Calculated properties

ordered GaP0.4Sb0.6 (R3m, No. 160)
functional: HSE06
remark: doubtful: it includes the strain energy of another functional's geometry
formation energy: -0.27 eV/atom

Mo2S2SeTe (R3m, No. 160)
functional: r2SCAN+rVV10
formation energy: -0.76 eV/atom

aluminum vanadate (F-43m, No. 216)
functional: LDA
remark: doubtful: it includes the strain energy of another functional's geometry
formation energy: -2.80 eV/atom

Co2MnTa (Fm-3m, No. 225)
functional: r2SCAN
formation energy: -0.31 eV/atom

In2Ga2PSb3 (Amm2)
functional: LDA
remark: doubtful: it includes the strain energy of another functional's geometry
formation energy: -0.10 eV/atom

InCdPSe (R3m, No. 160)
functional: MACE-MPA-0 (machine-learned potential)
formation energy: -0.41 eV/atom

A15 GaNb3
functional: PBEsol
formation energy: -0.21 eV/atom

InAl2C (P63/mmc)
functional: r2SCAN
formation energy: -0.05 eV/atom

VTl2Cl6 (Fm-3m, No. 225)
functional: r2SCAN
formation energy: -1.34 eV/atom

AlSn4 (Ccce)
functional: PBEsol
formation energy: 0.05 eV/atom

Co4Se4BrCl3 (P1)
functional: rev-vdW-DF2
remark: doubtful: it includes the strain energy of another functional's geometry
formation energy: -0.55 eV/atom

Ag5Pt (P4/mmm, No. 123)
functional: HSE06
remark: doubtful: it includes the strain energy of another functional's geometry
formation energy: -0.01 eV/atom

ZnGa2Po3Te (Cm)
functional: LDA
remark: doubtful: it includes the strain energy of another functional's geometry
formation energy: -0.12 eV/atom

ZnHg2Te3 (Cmc21)
functional: TM
remark: doubtful: it includes the strain energy of another functional's geometry
formation energy: -0.15 eV/atom

Al5Co2RhRu2 (Pm, No. 6)
functional: r2SCAN
formation energy: -0.77 eV/atom

AlNaSi (P4/nmm, No. 129)
functional: r2SCAN+D3(BJ)
remark: doubtful: it includes the strain energy of another functional's geometry
formation energy: -0.16 eV/atom

Cu2SiSe3 (Cmc2_1, No. 36)
functional: PBEsol
formation energy: -0.27 eV/atom

BiGdO3 (Cm, No. 8)
functional: rMS-RPBEl
remark: doubtful: it includes the strain energy of another functional's geometry
formation energy: -2.12 eV/atom

InHgTlBrCl5 (P1, No. 1)
functional: PBEsol
formation energy: -0.93 eV/atom

Mg4MnPd5 (P4/mmm)
functional: r2SCAN+rVV10
remark: not the ground state
formation energy: -0.66 eV/atom

Zn3Cd2S2Se3 (R3m, No. 160)
functional: LDA
remark: doubtful: it includes the strain energy of another functional's geometry
formation energy: -0.64 eV/atom

Zn3Ir2Ti3 (P-62m, No. 189)
functional: rev-vdW-DF2
remark: doubtful: it includes the strain energy of another functional's geometry
formation energy: -0.51 eV/atom

RhMnTiGe (F-43m, No. 216)
functional: PET-OMat-S (machine-learned potential)
formation energy: -0.59 eV/atom

AgCuCdSiTe4 (I-4)
functional: HSE06
formation energy: -0.30 eV/atom